- amorphous form of InGaZnO4, O atom (bonded to 1 In, 2 Ga and 1 Zn; 3.49 Å from the defect) at interstitial H (charge +1; as a hydroxyl; nearest metals In at 2.4 Å, In at 2.6 Å, Ga at 2.9 Å, In at 3.0 Å and Ga at 3.1 Å): HSE06 on r²SCAN geometries (remark: such values missed their lab check; a learned potential made the glass) quadrupole coupling C_Q of ¹⁷O 3.13 MHz